First-principles data

When RuNa4O4 (I4/m) (u: 4.5, j: 0.4, double counting: following, bands: pbesol, kelvin: 600) is calculated with PBEsol+DMFT at 600 K with U = 4.5 eV and J = 0.4 eV, paramagnetic, the Eg (DMFT, paramagnetic) is 0.0 eV, the largest dynamically screened local magnetic moment along a single axis in the paramagnetic phase (DMFT) is 1.44 Bohr magnetons and the largest instantaneous local magnetic moment along one axis from DMFT is 1.94 Bohr magnetons. When BeNi (Pm-3m) is measured, the density is 6.252 g/cm³ (X-ray density). We ran r2SCAN on BeNi (P213) and found that its D_calc is 6.25 g/cm³, its energy above the convex hull of competing phases is 170 meV atom⁻¹, its crystal binding energy relative to isolated atoms is 4.52 eV per atom and its N(EF) is 0.31 per eV per atom.